Calculations on Hf4AuZnN2 (P-6m2, hexagonal) with PBEsol yield a formation energy per atom of -1.1 eV per atom.
With HSE06, we obtain for TaMo4CN4 (P3m1, trigonal) a formation energy per atom of -0.5 eV per atom.
Calculations on BaPtBi3 (Pmn21, orthorhombic) with PBEsol yield a formation energy per atom of -0.5 eV per atom.
With r²SCAN, we obtain for CoAg (P-3m1) (remark: doubtful: it includes the strain energy of another functional's geometry) a formation energy per atom of 0.3 eV per atom.
Calculations on ZrNbGa (I4/mmm, tetragonal) with LDA (remark: doubtful: it includes the strain energy of another functional's geometry) yield a formation energy per atom of -0.5 eV per atom.
Calculations on BaLu2NiO5 (Immm, orthorhombic) with HSE06 yield a formation energy per atom of -3.0 eV per atom.
Calculations on MgRu2Al3 (P4/mmm, tetragonal) with r2SCAN+D3(BJ)-ATM+SOC yield a formation energy per atom of -0.6 eV per atom.
With PBEsol, we obtain for Ta7NbC4 (P3m1, trigonal) a formation energy per atom of -0.7 eV per atom.
Calculations on Na2AlGaP2H2 (Cm) with PBEsol+D3(BJ) (remark: doubtful: it includes the strain energy of another functional's geometry) yield a formation energy per atom of -0.4 eV per atom.
Calculations on UPtAl (P-62m, hexagonal) with r²SCAN (remark: doubtful: it includes the strain energy of another functional's geometry) yield a formation energy per atom of -0.9 eV per atom.
Calculations on Mg2Ag3PdAl4 (P1) with PBEsol yield a formation energy per atom of -0.3 eV per atom.
With MS-PBEl, we obtain for BaMgAg2In2 (P-3m1, trigonal) (remark: doubtful: it includes the strain energy of another functional's geometry) a formation energy per atom of -0.4 eV per atom.
With r2SCAN+D3(BJ), we obtain for Mo2S2SeTe (Cm, monoclinic) a formation energy per atom of -0.8 eV per atom.
Calculations on Hf2Nb2Ti3C7 (R-3m) with HSE06 yield a formation energy per atom of -0.9 eV per atom.
Calculations on Ta4Se3S3 (Pm, monoclinic) with PBEsol yield a formation energy per atom of -0.9 eV per atom.
With HSE06, we obtain for Au5Cu (Cmmm, orthorhombic) (remark: doubtful: it includes the strain energy of another functional's geometry) a formation energy per atom of 0.0 eV per atom.
With r2SCAN+D3(BJ), we obtain for a sheet of LaH2Cl (R-3m) (1 layer) a formation energy per atom of -1.4 eV per atom.
With HSE06, we obtain for Ba4Pb2HfO8 (I4/mmm, tetragonal) a formation energy per atom of -2.4 eV per atom.
With MACE-MPA-0 (machine-learned potential), we obtain for CsRbAu2O2 (Immm, orthorhombic) a formation energy per atom of -0.9 eV per atom.
Calculations on LiB6C (Amm2, orthorhombic) with PET-MAD-S 1.6 (machine-learned potential) yield a formation energy per atom of -0.3 eV per atom.
With LDA, we obtain for a freestanding sheet of Mo2SeTe3 (C2/m, monoclinic) (1L nanosheet) (remark: doubtful: it includes the strain energy of another functional's geometry) a formation energy per atom of -0.3 eV per atom.
With r²SCAN, we obtain for Ni4CoAu2In3 (Pm, monoclinic) a formation energy per atom of 0.0 eV per atom.
Calculations on K2NaYCl6 (R-3) with PBEsol yield a formation energy per atom of -2.1 eV per atom.
Calculations on Sr5CaZn6 (Cmmm) with OFR2 (remark: doubtful: it includes the strain energy of another functional's geometry) yield a formation energy per atom of -0.1 eV per atom.